Simulation summary

Q: What does r2SCAN+rVV10 give for Ba1 Br6 Cs2 Sr1 in P2_1/c?
A: The electron mass (along b) is 0.37 m_e and the electron mass (across that direction) is 0.38 m_e.

Q: What does r2SCAN+rVV10 give for K1 Li1 Rb2 Te2 in Ibam?
A: The electron mass (along a) is 0.25 m_e, the electron mass (along b) is 0.28 m_e and the electron mass (along c) is 0.31 m_e.

Q: What does r2SCAN+rVV10 give for Li1 Lu1 S1 Te1 in P3m1?
A: The electron mass (in the ab plane) is 0.54 m_e and the electron mass (along c) is 5.5 m_e.

Task: estimate the r2SCAN+rVV10 result for RbTl2CaCl5 in Immm.
Answer: electron mass (along a) 1.3 m_e, electron mass (along c) 1.7 m_e and electron mass (along b) 1.7 m_e

Q: What does r2SCAN+rVV10 give for Br1 Cl3 Pd1 in P1?
A: The electron mass (at 11° from [10−1]) is 4.1 m_e, the electron mass (at 23° from a) is 8.6 m_e and the electron mass (at 10° from the normal to the ac plane) is 12 m_e.

Q: What does r2SCAN+rVV10 give for Cd1 F8 Hg2 in P-1?
A: The electron mass (at 5° from b) is 1.8 m_e, the electron mass (at 13° from c) is 5.8 m_e and the electron mass (at 4° from the normal to the bc plane) is 29 m_e.

Task: estimate the DFT (r2SCAN) result for K2 O2 Pb1 in P-1.
Answer: electron mass (at 7° from [01−1]) 0.52 m_e, electron mass (at 28° from the normal to the bc plane) 1.1 m_e and electron mass (at 9° from [111]) 1.5 m_e

Q: What does DFT (r2SCAN) give for Ag2 Au1 F6 Zn1 in P-1?
A: The electron mass (at 15° from [10−1]) is 1.4 m_e and the electron mass (at 8° from [101]) is 8.6 m_e.

Task: estimate the r2SCAN+rVV10 result for C21H13ClO in P-1.
Answer: electron mass (at 16° from the normal to the bc plane) 1.7 m_e, electron mass (at 14° from b) 3.0 m_e and electron mass (at 8° from the normal to the ab plane) 9.9 m_e

Q: What does r2SCAN+rVV10 give for NaZnAsSe3 in P21/m?
A: The electron mass (along b) is 0.12 m_e, the electron mass (at 5° from a) is 0.65 m_e and the electron mass (at 5° from the normal to the ab plane) is 2.1 m_e.

Task: estimate the DFT (r2SCAN) result for Na5Pr4Ge4O16F in I-4.
Answer: electron mass (in the ab plane) 0.47 m_e and electron mass (along c) 0.49 m_e

Task: estimate the DFT (r2SCAN) result for As1 F6 In1 in R-3.
Answer: electron mass (in the ab plane) 0.74 m_e and electron mass (along c) 1.2 m_e